{"compound": "AgHgAsS3", "space_group": "Cc", "method": "DFT-r2SCAN", "EFG tensor eigenvalue Vzz for Ag [×10²¹ V/m²]": 11.9, "electric field gradient asymmetry η at the silver nucleus": 0.77, "EFG tensor eigenvalue Vzz for As [×10²¹ V/m²]": -17.2, "electric field gradient asymmetry η at the arsenic nucleus": 0.22, "As quadrupolar coupling magnitude [MHz]": 129, "As NQR frequency ν_NQR (highest line) [MHz]": 65.1}
{"compound": "P1 S1 Sb2 Sr6", "space_group": "P2_1/c", "method": "r2SCAN+rVV10", "EFG tensor eigenvalue Vzz for S [×10²¹ V/m²]": -2.05, "electric field gradient asymmetry η at the sulfur nucleus": 0.84, "S quadrupolar coupling magnitude [MHz]": 3.44, "S NQR frequency ν_NQR (highest line) [MHz]": 1.91}
{"compound": "C10H8Ag3ClN2O4S2", "space_group": "C2/c", "method": "r2SCAN+rVV10", "EFG tensor eigenvalue Vzz for N [×10²¹ V/m²]": -6.23, "electric field gradient asymmetry η at the nitrogen nucleus": 0.09, "N quadrupolar coupling magnitude [MHz]": 3.08, "N NQR frequency ν_NQR (highest line) [MHz]": 2.38, "EFG tensor eigenvalue Vzz for S [×10²¹ V/m²]": 16.4, "electric field gradient asymmetry η at the sulfur nucleus": 0.25}
{"compound": "Ba3 O5 Sc2 Te1", "space_group": "P4/mmm", "method": "DFT-r2SCAN", "EFG tensor eigenvalue Vzz for Sc [×10²¹ V/m²]": 5.53, "electric field gradient asymmetry η at the scandium nucleus": 0.00, "Sc quadrupolar coupling magnitude [MHz]": 29.4, "Sc NQR frequency ν_NQR (highest line) [MHz]": 6.31, "EFG tensor eigenvalue Vzz for Te [×10²¹ V/m²]": 17.6, "electric field gradient asymmetry η at the tellurium nucleus": 0.00}
{"compound": "Ca2 Mg1 Pd2", "space_group": "C2/c", "method": "DFT-r2SCAN", "EFG tensor eigenvalue Vzz for Ca [×10²¹ V/m²]": 2.34, "electric field gradient asymmetry η at the calcium nucleus": 0.59, "Ca quadrupolar coupling magnitude [MHz]": 2.31, "Ca NQR frequency ν_NQR (highest line) [MHz]": 0.477, "EFG tensor eigenvalue Vzz for Mg [×10²¹ V/m²]": -1.91, "electric field gradient asymmetry η at the magnesium nucleus": 0.28}
{"compound": "Pd6 Sr1 Ti1", "space_group": "P4/mmm", "method": "DFT-r2SCAN", "EFG tensor eigenvalue Vzz for Sr [×10²¹ V/m²]": -0.28, "electric field gradient asymmetry η at the strontium nucleus": 0.00, "Sr quadrupolar coupling magnitude [MHz]": 2.03, "Sr NQR frequency ν_NQR (highest line) [MHz]": 0.339, "EFG tensor eigenvalue Vzz for Ti [×10²¹ V/m²]": -0.24, "electric field gradient asymmetry η at the titanium nucleus": 0.00}
{"compound": "zero-dimensional perovskite Cs4SnBr6", "method": "r2SCAN+rVV10", "EFG tensor eigenvalue Vzz for Sn [×10²¹ V/m²]": -0.46, "electric field gradient asymmetry η at the tin nucleus": 0.00, "EFG tensor eigenvalue Vzz for Br [×10²¹ V/m²]": 11.8, "electric field gradient asymmetry η at the bromine nucleus": 0.19, "Br quadrupolar coupling magnitude [MHz]": 87.9, "Br NQR frequency ν_NQR (highest line) [MHz]": 44.2}
{"compound": "Hg2 I4 Rb2 Sn1", "space_group": "I4/mmm", "method": "r2SCAN+rVV10", "EFG tensor eigenvalue Vzz for Rb [×10²¹ V/m²]": 1.24, "electric field gradient asymmetry η at the rubidium nucleus": 0.00, "Rb quadrupolar coupling magnitude [MHz]": 4.01, "Rb NQR frequency ν_NQR (highest line) [MHz]": 2.01, "EFG tensor eigenvalue Vzz for Sn [×10²¹ V/m²]": -13.9, "electric field gradient asymmetry η at the tin nucleus": 0.00}
{"compound": "C2 Mg1 O6 Rb1", "space_group": "C2/c", "method": "DFT-r2SCAN", "EFG tensor eigenvalue Vzz for Rb [×10²¹ V/m²]": 4.91, "electric field gradient asymmetry η at the rubidium nucleus": 0.22, "Rb quadrupolar coupling magnitude [MHz]": 15.9, "Rb NQR frequency ν_NQR (highest line) [MHz]": 8.00, "EFG tensor eigenvalue Vzz for Mg [×10²¹ V/m²]": -1.12, "electric field gradient asymmetry η at the magnesium nucleus": 0.21}
{"compound": "Cl4 H18 N6 O8 Rb1 Ru1", "space_group": "R-3", "method": "r2SCAN+rVV10", "EFG tensor eigenvalue Vzz for Rb [×10²¹ V/m²]": 1.94, "electric field gradient asymmetry η at the rubidium nucleus": 0.00, "Rb quadrupolar coupling magnitude [MHz]": 6.26, "Rb NQR frequency ν_NQR (highest line) [MHz]": 3.13, "EFG tensor eigenvalue Vzz for Ru [×10²¹ V/m²]": 22.9, "electric field gradient asymmetry η at the ruthenium nucleus": 0.00}
{"compound": "YPaS4", "space_group": "C2/m", "method": "r2SCAN+rVV10", "EFG tensor eigenvalue Vzz for Y [×10²¹ V/m²]": 4.73, "electric field gradient asymmetry η at the yttrium nucleus": 0.05, "EFG tensor eigenvalue Vzz for Pa [×10²¹ V/m²]": 28.3, "electric field gradient asymmetry η at the protactinium nucleus": 0.17}
{"compound": "LaNi3Si2", "space_group": "P63/mmc", "method": "DFT-r2SCAN", "EFG tensor eigenvalue Vzz for La [×10²¹ V/m²]": -7.75, "electric field gradient asymmetry η at the lanthanum nucleus": 0.00, "La quadrupolar coupling magnitude [MHz]": 38.6, "La NQR frequency ν_NQR (highest line) [MHz]": 8.27, "EFG tensor eigenvalue Vzz for Si [×10²¹ V/m²]": 0.50, "electric field gradient asymmetry η at the silicon nucleus": 0.00}
{"compound": "K3Nb3O6(BO3)2", "space_group": "P-62m", "method": "DFT-r2SCAN", "EFG tensor eigenvalue Vzz for K [×10²¹ V/m²]": 1.79, "electric field gradient asymmetry η at the potassium nucleus": 0.54, "K quadrupolar coupling magnitude [MHz]": 2.60, "K NQR frequency ν_NQR (highest line) [MHz]": 1.36, "EFG tensor eigenvalue Vzz for Nb [×10²¹ V/m²]": -5.22, "electric field gradient asymmetry η at the niobium nucleus": 0.14}
{"compound": "Eu1 F5 K2", "space_group": "Pnma", "method": "DFT-r2SCAN", "EFG tensor eigenvalue Vzz for K [×10²¹ V/m²]": 1.37, "electric field gradient asymmetry η at the potassium nucleus": 0.85, "K quadrupolar coupling magnitude [MHz]": 2.00, "K NQR frequency ν_NQR (highest line) [MHz]": 1.11}
{"compound": "Cs1 Rh5 Te8", "space_group": "C2/m", "method": "r2SCAN+rVV10", "EFG tensor eigenvalue Vzz for Cs [×10²¹ V/m²]": 6.55, "electric field gradient asymmetry η at the cesium nucleus": 0.72, "Cs quadrupolar coupling magnitude [MHz]": 0.544, "Cs NQR frequency ν_NQR (highest line) [MHz]": 0.110}
{"compound": "CaBiAuSe3", "space_group": "P21/m", "method": "r2SCAN+rVV10", "EFG tensor eigenvalue Vzz for Ca [×10²¹ V/m²]": 0.36, "electric field gradient asymmetry η at the calcium nucleus": 0.08, "Ca quadrupolar coupling magnitude [MHz]": 0.355, "Ca NQR frequency ν_NQR (highest line) [MHz]": 0.076, "EFG tensor eigenvalue Vzz for Bi [×10²¹ V/m²]": -12.1, "electric field gradient asymmetry η at the bismuth nucleus": 0.64}